Computed values

SiO₂ (amorphous, free surface OH: 1.4 nm⁻²), etch step (*O)2SiF2 + HCl(g) → (*O)SiClF2 + *OH (HCl breaking the Si-O back bond; once the site has reacted with 1 HF), Si site with initial bond lengths Si-F 1.58, 1.58 Å and Si-O 1.59, 1.61 Å, breaking the 1.59 Å bond, 1.45 nm² cell by HSE06-D3(BJ)//r2SCAN+rVV10 with a ωB97M-V cluster correction (remark: r2SCAN+rVV10 missed its lab check on barriers; one patch of a glass that a learned potential made; one site of one small amorphous model; the surface is metastable, as it has a lower form) => E(TS) − E(adsorbed reactants) 1.31 eV, transition-state energy minus the sum of the isolated reactant energies 0.96 eV, reverse activation energy 0.74 eV, ΔE‡_overall (maximum of E_j − E_i with state j after state i) 1.31 eV